Q: What does transition-state theory on RPBE with PBEsol's prefactor give for S_1 on Ru(10-10) (remark: the same calculation in r2SCAN+rVV10 missed its lab check on barriers; the slab's magnetism may be an artefact)?
A: The hop frequency per pathway in the second easiest direction at 25 °C is 1100 s⁻¹, the hop frequency per pathway in the second easiest direction at 100 °C is 94000 s⁻¹, the hop frequency per pathway in the second easiest direction at 250 °C is 1.5e+07 s⁻¹ and the hop frequency per pathway in the second easiest direction at 400 °C is 2.4e+08 s⁻¹.